Computed values

Within EAM (force field), L12 CuAu₃ (+2% biaxial strain in the (110) plane, other dimensions held) is found to have a lowest q = 0 optical phonon frequency ν_opt (minus sign if imaginary) of 61.61 cm-1. Within DFT-PBEsol, Al₃PdCa₃Ge₂ (space group #189) is found to have a lowest q = 0 optical phonon frequency ν_opt (minus sign if imaginary) of 108.5 cm-1, a phonon-induced electrical resistivity parallel to the basal plane at 300 K of 28.06 μΩ cm, a c-axis electron-phonon resistivity at 300 K of 39.78 μΩ cm, an electron-phonon interaction constant lambda of 0.292 and an electronic mean free path at T = 300 K of 9.595 nm.